CsCl-type ruthenium aluminide, Ti atom occupying a Ru lattice site (Ti_Ru), 1 in 16; r²SCAN; DOS within ~0.4 eV of E_F: 0.623 states/eV per atom
La2Zr2O5Te2 in I4/mmm, (101) surface, 4.1 Å film; HSE06; γ_surf: 0.73 J/m²
SrCuGaSi2 in I-4m2; HSE06 (remark: doubtful: it includes the strain energy of another functional's geometry); formation energy: -0.32 eV/atom
S10Sn3V2 in C2/m, free-standing 2D crystal, 2 layers; r2SCAN+D3(BJ); net magnetization: 0.13 Bohr magnetons per atom
Ir2Zr in I41/amd, Nb atom occupying a Zr lattice site (Nb_Zr), 1 in 8; r²SCAN; substitution energy: 0.56 eV
BiLa14Mg in P4/mmm, neutral La interstitial (La_i), 32-atom cell; r²SCAN; DOS within ~0.4 eV of E_F: 1.248 states/eV per atom
Al5W2 in P4/mbm; PBEsol; B_0: 151 GPa
Ti4GeN2 in Cmcm, In substituting for Ge, 1 in 6; r²SCAN; unit-cell parameter a: 3.177 Å; b lattice parameter: 10.27 Å; lattice parameter c: 10.69 Å; mean distance between the dopant and its 6 nearest neighbours: 2.667 Å; volume change per atom: 1.260 %
CaSn2Te3 in P-3m1, (11-20) face, 11.1 Å film; HSE06; calculated lowest direct bandgap: 0.772 eV
CoLaPdSb2 in P4/nmm; PBEsol; formation energy: -0.79 eV/atom
Ir2In5 in C2/c, (001) surface, 11.4 Å film; PET-OMAD-S (machine-learned potential); γ_surf: 1.20 J/m²
AlGaInP3 in Cc; PBEsol; frequency of the lowest Γ-point optical mode (negative values denote imaginary frequencies): 64.59 cm-1
Au5Pd4, (001)-oriented film, about 12 Å thick ({100} on the underlying cubic axes), with Zn for the outermost Au; HSE12; calculated energy gap: 0.00 eV
InNiSn in F-43m, Co atom occupying a Ni lattice site (Co_Ni), 1 in 8; r²SCAN; unit-cell parameter a: 6.163 Å; mean distance between the dopant and its 8 nearest neighbours: 2.653 Å; volume change per atom: -0.279 %
MgBe2Se3 in Cc; HSEsol; calculated energy gap: 3.43 eV
magnesium orthosilicate (Mg2SiO4) in Cmc21, Ir atom occupying a Mg lattice site (Ir_Mg) (4-fold site), 1 in 12; r²SCAN; calculated maximum gap around the Fermi energy: 1.990 eV; calculated E_LUMO − E_HOMO: 1.990 eV; vs observed: undoped Mg2SiO4 (forsterite, Pnma): optical gap = 7.5 eV (single crystal, onset of absorption, possibly excitonic, band gap may be higher, optical transmission)